DFT results

Compound  Space group  Functional  Shear modulus [GPa]  Elastic modulus [GPa]
EuIn2  P63/mmc  r2SCAN  35  82
Tl2Ag3InTe4  P21/m  r2SCAN+rVV10  8  22